With DFT (PBEsol), we obtain for Co2NiS4 (#227) (ε_biax = -1% in the (001) plane) a density of states within about 0.4 eV of the Fermi energy of 0.516 states/eV per atom, an elastic strain energy of 2.358 meV atom⁻¹ and a half-trace of the in-plane stress tensor (compression negative) of -2.620 GPa.
With PBEsol+DMFT, we obtain for Co4FeTi (#216) a maximum dynamically screened moment of a d shell in the paramagnetic state of 2.491 μ_B and a largest instantaneous d-shell moment m_inst of 2.728 μ_B.
With PBEsol+SOC, we obtain for Co3Ge (P63/mmc) a density of states within about 0.2 eV of the Fermi energy of 1.604 states/eV per atom, a largest local magnetic moment (spin contribution) of 1.108 μ_B and a largest orbital moment magnitude on any atom of 0.052 μ_B.
With hybrid DFT (HSE06), we obtain for IrLaSiP (#129) a volume of 19.8 Å3/atom.
Calculations on InZnAsTe (#160) with PET-OMAD-S (machine-learned potential) yield a ΔE_f of -0.29 eV per atom.
With PET-MAD-S 1.6 (machine-learned potential), we obtain for GaNb3N (#63) a volume of 14.4 Å3/atom.
Calculations on Mn6HgS7 (#119) with DFT (r2SCAN) yield a net magnetic moment μ of 2.14 μB per atom.
With GFN1-xTB (tight binding), we obtain for Al2In2NAs3 (#25) (-1% strain applied along the [001] axis) (remark: doubtful: it relaxed to a cell whose proportions differ from the given one's by over 8%) a volume of 20.2 Å3/atom.
Calculations on TeSe3O8 (#5) with SCAN+rVV10 yield an average electron effective mass of 0.88 m0.
Calculations on Sr2Si3 (Cmcm) (-2.4% biaxial strain in the (001) plane) with DFT (PBEsol) (remark: doubtful) yield a density of states within about 0.2 eV of the Fermi energy of 0.512 states/eV per atom.
With PBEsol+DMFT, we obtain for Co3AsO8 (#166) a maximum dynamically screened moment of a d shell in the paramagnetic state of 0.674 μ_B, a largest instantaneous d-shell moment m_inst of 1.442 μ_B and a m*/m_band of 2.250.
With DFT (PBEsol), we obtain for ordered ZnSe0.5Te0.5 (#160) (R3m site ordering, fraction of unlike pairs = 38%) a ΔE relative to the R3m ordered structure (25% unlike pairs) of 0.906 meV atom⁻¹.
With TM, we obtain for PbGe6Se3Te4 (#160) an average electron effective mass of 0.35 m0.
Calculations on NiPdCoFe (#10) (ε_biax = +1% in the (001) plane) with LAK yield a density of states within about 0.2 eV of the Fermi energy of 0.558 states/eV per atom, an average Fermi velocity of 4.279 10⁵ m/s, a spin polarization ratio near the Fermi energy of -55.39 % and a largest local magnetic moment (spin contribution) of 3.151 μ_B.
With WC, we obtain for CuPt2Sc (#123) (at the lattice parameters of ScPt2Hg) a density of states within about 0.2 eV of the Fermi energy of 0.199 states/eV per atom and an average Fermi velocity of 5.515 10⁵ m/s.
With DFT (r2SCAN), we obtain for Li3KH4Se4 (#3) a volume of 21.0 Å3/atom.
With r2SCAN+D3(BJ), we obtain for Ti4SeS3Te4 (#8) a density of states within about 0.4 eV of the Fermi energy of 0.361 states/eV per atom.
Calculations on Cu3Au5 (#107) with EAM (force field) yield a lowest ω_opt(Γ) (< 0 if imaginary) of 67.45 1/cm.
Calculations on PdRhZr4P2 (#6) with DFT (PBEsol) yield a calculated density of 7.524 g cm⁻³, an average nearest-neighbor distance of 2.579 Å, a unit-cell parameter a of 5.335 Å, a lattice constant b of 3.745 Å, a cell length c of 7.498 Å and a ∠(a, c) of the conventional cell of 110.4 degrees.
Calculations on VNbLi2Se4 (#187) with DFT (PBEsol) yield a bulk modulus B of 72 GPa.
With rev-vdW-DF2, we obtain for SnTaHfSe6 (#156) a density of states within about 0.2 eV of the Fermi energy of 0.293 states/eV per atom.
Calculations on Cs4Cu2PBi (Amm2) with hybrid DFT (HSE06) yield a theoretical energy band gap of 1.55 eV.
Calculations on ZnLiNaS2 (#156) (ε_biax = -0.75% in the (0001) plane) with BLYP+D3 yield an average electron effective mass of 0.21 m0.
Calculations on chloranil (C6Cl4O2) with HSE06+D3 yield a theoretical energy band gap of 2.57 eV.
With DFT-LDA, we obtain for In5Cu (#123) (ε_biax = -4.5% in the (100) plane) a theoretical energy band gap of 0.00 eV.
With PBEsol+SOC, we obtain for CuAg3Co3Rh (#115) a net magnetic moment μ of 0.74 μB per atom.
Calculations on Cd2Cu2Ba2Te5 (#1) (at p = 0.5 GPa) with DFT (r2SCAN) yield a theoretical energy band gap of 1.01 eV.
With hybrid DFT (HSE06), we obtain for BaBi2In2O7 (R32) a theoretical minimum direct energy gap of 4.364 eV.
With SevenNet-0 (machine-learned potential), we obtain for Co3AuIn5Sn3 (Cm) a bulk modulus B of 85 GPa.
Calculations on Ca3Mn2O7 (I4/mmm) with DFT-LDA (remark: not the ground state; doubtful: it includes the strain energy of another functional's geometry) yield a ΔE_f of -2.75 eV per atom.
Calculations on InCd2SbO6 (#146) (at the lattice parameters of Mg2InSbO6) with revTPSS yield a theoretical energy band gap of 1.59 eV.
With MEAM (force field), we obtain for Ni6Fe5Mn (#65) a volume of 11.5 Å3/atom.